Simulation summary

GaLiNa2P2 (Cmce) by r2SCAN shifted to the HSE06 gap -> calculated onset–gap separation (E_onset − E_gap) 0.05 eV, direct-transition absorption onset at α = 10 × 10⁴ cm⁻¹ 2.94 eV, absorption coefficient at 589 nm from direct transitions 0.00 per μm, theoretical maximum power conversion efficiency of a 0.5 μm thick solar cell from direct absorption 15.7 %